compound  space group  case  method  AMSET input static dielectric constant ε_0  effective POP energy [meV]
Bi2OS2  P4/nmm  temperature: 300, carriers: electrons, doping: 19  phonons at Γ and the response to a field (r2SCAN+D4)  173.9  31